First-principles data

[optB88-vdW//rev-vdW-DF2] O₂ on acac-precovered Rh(111) (1.9 acac/nm²), 1.57 nm² cell, acac: acetylacetonate (remark: the same calculation in rev-vdW-DF2 missed its lab check on clean surfaces): Ead (negative = bound) = -1.87 eV
[scalar-relativistic LDA] an isolated pair of neutral P and Sr atoms, lowest electronic state found, head-on collision, by centre-of-mass energy (remark: not checked against measurements): classical turning point at 1000 eV = 0.522 Å, classical turning point at 3000 eV = 0.3453 Å
[transition-state theory with Eckart tunneling on PW6B95-D3(BJ)//ωB97X-D3(BJ)] gas-phase protolysis Mo(CH2CHCH2)Cp(CO)2 + HCOOH → Mo(CH2CHCH2)(HCOO)(CO)2 + CpH (remark: the same calculation in ωB97M-V missed its lab check on rates; part of the path wasn't followed, so the barrier may be higher): log10(k∞/cm³ molecule⁻¹ s⁻¹) at 100 °C = -36.4, log10(k∞/cm³ molecule⁻¹ s⁻¹) at 200 °C = -31.9, log10(k∞/cm³ molecule⁻¹ s⁻¹) at 300 °C = -29.0, log10(k∞/cm³ molecule⁻¹ s⁻¹) at 400 °C = -26.8
[transition-state theory on ωB97M-V//r2SCAN+rVV10] a-HfO₂ with an OH site density of 6.7 sites/nm², bis(ethylcyclopentadienyl)ruthenium adsorbed on a full inhibitor layer of aniline (bound by aniline + OH* → C6H6N* + H2O; 4.2 per nm²), less one molecule per cell,, 1.19 nm² supercell (remark: not checked against measurements; one patch of a glass that a learned potential made; with estimated vibrations): Arrhenius parameter Ea of molecular desorption at 250 °C = 0.82 eV, log10 of the rate coefficient for molecular desorption in s⁻¹ at 150 °C = 8.4, log10 of the rate coefficient for molecular desorption in s⁻¹ at 250 °C = 10.3, log10 of the rate coefficient for molecular desorption in s⁻¹ at 350 °C = 11.6
[RPBE] Ti at the (101̄1)[12̄10] symmetric tilt grain boundary of hcp Ru, Γ = 1/0.66 atoms/nm² (remark: only its sign in r2SCAN was checked against measurements): Rice-Wang change in cleavage work per impurity atom (negative when embrittling), impurity left in place on cleavage = 0.07 eV
[HSE06] Si monovacancy near the SiO₂/Si(001) interface (model 3), site bonded to 2 O + 2 Si, 0.6 Å into Si from interface 2 (remark: one site in one model; one charge is only metastable; includes a wider rearrangement of the stack; not converged with the cell's size; this method missed its lab check; includes rebonding): configuration coordinate displacement ΔQ for the 0/-2 transition = 7.7 amu^½ Å
[ωB97M-V//ωB97X-D3(BJ)] gas-phase dissociation nBuNH2 → nPr + CH2NH2, parent molecule: butylamine (remark: not checked against measurements): ΔE_diss(0 K) = 3.41 eV
[HISS] interstitial O in non-crystalline InGaZnO₄, at a site where it rests at charge 0 as a peroxide ion, with O bonded to In at 2.24 Å, In at 2.25 Å, In at 2.30 Å, and O bonded to Ga at 2.09 Å, Ga at 2.32 Å, Fermi level at the conduction band minimum, against ½O2 (remark: a learned potential made the glass; not checked against measurements, and a related check on crystals missed; one site in one model): defect formation energy E^f[X^q] for q = 0 = 1.19 eV, defect formation energy E^f[X^q] for q = -2 = -1.92 eV
[PBEsol at r2SCAN's lattice] quartz (silica) (P3₂21, no. 154), Be(Si) center, charge -2, C2 symmetry, atom: the defect's Be, with 4 O as neighbours: Einstein frequency along the stiffest axis (all other atoms fixed) = 702 cm⁻¹
[LAK ΔSCF on r2SCAN geometries] amorphous In-Ga-Zn oxide (In:Ga:Zn = 4:2:3), defect-free, quenched sample 3 (remark: such values missed their lab check; a learned potential made the glass): change in the average core-level separation Eb(O 1s) − Eb(In 3d) compared with the In₂O₃ crystal = 0.16 eV, change in mean [BE(O 1s) − BE(Ga 2p)] vs. crystalline β-Ga₂O₃ = -0.19 eV, change in the average core-level separation Eb(O 1s) − Eb(Zn 2p) compared with the ZnO crystal = -0.19 eV
[collision theory for hard spheres 5 Å across] exchange reaction InF₃(g) + AlH₃(g) → InHF₂(g) + AlH₂F(g) (remark: not checked against measurements; no saddle was found, and the real rate may be far lower; the pair may be trapped as a complex): upper-bound log₁₀[k∞(100 °C)/(cm³ molec⁻¹ s⁻¹)] = -9.4, upper-bound log₁₀[k∞(200 °C)/(cm³ molec⁻¹ s⁻¹)] = -9.3, upper-bound log₁₀[k∞(300 °C)/(cm³ molec⁻¹ s⁻¹)] = -9.3, upper-bound log₁₀[k∞(400 °C)/(cm³ molec⁻¹ s⁻¹)] = -9.2
[optB88-vdW//rev-vdW-DF2] (CH3)3CNH2 adsorbed on Si-terminated tetragonal WSi2(112) (remark: the same calculation in rev-vdW-DF2 missed its lab check on binding energies): harmonic Gibbs free energy of adsorption at 10 Pa and 200 °C = -0.10 eV, harmonic Gibbs free energy of adsorption at 10 Pa and 300 °C = 0.16 eV, harmonic Gibbs free energy of adsorption at 10 Pa and 400 °C = 0.42 eV
[DD-RSH-CAM] B-Ta2O5 (C2/c), C on Ta's site (remark: this charge state isn't settled): nearest-neighbour C–O distance, charge state +3 = 1.26 Å, off-centre displacement of the C atom at charge +3 = 1.44 Å, nearest-neighbour C–O distance, charge state +2 = 1.26 Å, off-centre displacement of the C atom at charge +2 = 1.45 Å, nearest-neighbour C–O distance, charge state -1 = 1.24 Å, off-centre displacement of the C atom at charge -1 = 1.16 Å
[ωB97M-V/SMD//B3LYP-D4] acid-promoted hydrolysis of the Si–C linkage in Si(CH₂SiH₃)₂F–CH₂SiH₃ (model compound for SiC or SiCO) with aqueous H₃O⁺, adduct-free direct pathway, 1 M etchant, 3 added explicit waters (remark: this method missed its lab check; probably too high, as the hydronium must stay beside the bond): ΔG‡(25 °C, largest rise from reactants or any earlier minimum) = 171.0 kJ mol⁻¹, log10 of the reaction rate per bond in 1/s from the Eyring equation at 25 °C with 1 M etchant = -17.2, log10 of the dilute-limit bimolecular TST rate constant per bond in M⁻¹ s⁻¹ at 25 °C = -17.2
[PBEsol] theta-alumina, diffusion of aluminum-site gallium via aluminum vacancies, path: the lowest for long-range travel along one line, charge -3 (remark: a rival form or path lies close; not checked against measurements): migration volume (positive if pressure raises the barrier) = -1.6 Å^3, strain derivative of the migration barrier for biaxial strain in the (001) plane (tensile positive) = -28 meV/%, strain derivative of the migration barrier for uniaxial stress along [100] (tensile strain positive) = 48 meV/%
[LDA] Sc,V-codoped polar orthorhombic ZrO₂ (Pca2₁) with 3.12% Sc and 3.12% V on the cation sites, σ = 0, single SQS configuration, Zr₃₀ScVO₆₄ (remark: not checked against measurements): average ion-clamped dielectric constant ε∞ = 5.63
[PBE0-D3(BJ)/SMD//B3LYP-D4] aqueous-phase reaction between HF and Si(OH)₃(NHSiF₃) forming SiF₃(NH₂) and SiF(OH)₃, non-ionized species at 1 mol·L⁻¹ in pure water, solvent not modeled explicitly (remark: checked against only a few measurements; the continuum hydrates HF too weakly): free energy of reaction ΔGr (T = 25 °C) = -75.7 kJ mol⁻¹
[B2GP-PLYP-D3(BJ)//ωB97X-D3(BJ)] gas-phase dissociation GaF3(NHMe2) → GaF3 + HNMe2 (remark: not checked against measurements): ΔE_diss(0 K) = 1.89 eV
[ωB97M-V//ωB97X-D3(BJ)] gas-phase ion-pair formation e⁻ + Al(MeCp) → Al⁺ + MeCp⁻ + e⁻ (remark: not checked against measurements): 0 K thermochemical limit for the reaction = 8.06 eV
[HISS] oxygen interstitial (O_i) in amorphous In-Ga oxide with In:Ga = 3:1, at a site where it rests at charge 0 as a peroxide ion, with O bonded to In at 2.12 Å, In at 2.13 Å, In at 2.63 Å, and O bonded to In at 2.16 Å, In at 2.41 Å, In at 2.54 Å, Fermi level at the conduction band minimum, against ½O2 (remark: a learned potential made the glass; not checked against measurements, and a related check on crystals missed; a single hole may be bound too weakly; one site in one model): defect formation energy E^f[X^q] for q = -1 = 0.23 eV
[transition-state theory with Eckart tunneling on PBE0-D3(BJ)//ωB97X-D3(BJ)] gas-phase silylation Ir(Me-amd)(CO)2 + SiH4 → Ir(SiH3)(CO)2 + HMe-amd, HMe-amd: N,N'-dimethylacetamidine, Me-amd: N,N'-dimethylacetamidinate (remark: not checked against measurements): log10(k∞/cm³ molecule⁻¹ s⁻¹) at 100 °C = -22.4, log10(k∞/cm³ molecule⁻¹ s⁻¹) at 200 °C = -19.4, log10(k∞/cm³ molecule⁻¹ s⁻¹) at 300 °C = -18.1, log10(k∞/cm³ molecule⁻¹ s⁻¹) at 400 °C = -17.4
[r2SCAN+rVV10] reconstructed fluorinated monoclinic ZrO₂(1̄11) surface bearing F, after adsorption of 4.5 HF/nm², 1.33 nm² surface cell (remark: a rebuilt layer, which a real surface needn't reach): avg. Bader partial charge prior to modification, surface O binding 1 added H = -1.30 e, ⟨q_Bader⟩ after modification, surface O coordinated by 1 added H = -1.28 e, average initial length of the O–Zr back bonds left unbroken by the modification, for surface O atoms that bond to 1 added H = 2.101 Å, mean d(O–Zr) of intact back bonds, post-modification, surface O with 1 added H = 2.124 Å
[r2SCAN+rVV10] OH-containing amorphous SiO₂ (OH/Si molar ratio 1/6, cell composition Si₃₆O₇₅H₆), one Ar atom, deepest energy well in a single cell, centered 3.38 Å from the closest atom of the undisturbed matrix, with a closest contact of 3.40 Å between Ar and O (remark: not checked against measurements; the glass is a bond-switching model): energy of solution from the gas phase (negative if energetically favourable) = -0.30 eV, zero-point energy correction to the solution energy = 0.01 eV
[PBEsol] h-BN-like bulk ZnO (layers kept flat) with 50 cat.% Mg overall and alternating Mg-containing and Mg-free basal planes, no external stress, supercell composition Zn₂₄Mg₂₄O₄₈ (remark: not checked against measurements): energy relative to the wurtzite phase = 9.7 meV per formula unit